Calculated properties

bare m-HfO₂(-111) surface, surface Hf atom (bonded to 6 O, and to O of the adsorbate; 1.3 Å below the adsorbate-free surface's top heavy atom; one of 2 alike) beside intact adsorbed Si(OEt)4, adsorbed at an areal density of 0.76/nm² by HSE06 ΔSCF on r2SCAN+rVV10 geometries (remark: its lab check passed, but had no case like this; less sure for a transition metal in a compound) → Hf 4f7/2 chemical shift referenced to the substrate's own Hf 4f7/2 line 0.24 eV